First-principles data

When tetragonal Ta$_{2}$Mn$_{3}$O$_{8}$ (I4$_{1}$/a) is calculated with HSE06+D3 (remark: D3 may have made this false), the site-resolved spin magnetic moment of Mn is 4.26 μB.